DFT results

- h-BN, defect pair of a boron vacancy defect and a nitrogen-on-boron antisite defect (Vac_B–N_B), at the measured lattice, charge -2, spin 1/2, about C1 symmetry, nucleus: B with 3 N at 1.42 to 1.52 Å, 2.55 Å from the atom with the most spin: r²SCAN on HSE06 geometries ¹¹B quadrupolar coupling constant C_Q 3.77 MHz, Voronoi spin population of the atom 0.025 electrons
- gas-phase ion-pair formation e⁻ + Pt(CO)3(PMe3) → Pt(CO)3⁻ + PMe3⁺ + e⁻: r²SCAN-D4//ωB97X-D3(BJ) (remark: not checked against measurements) minimum energy thermochemically required for the reaction at 0 K 7.25 eV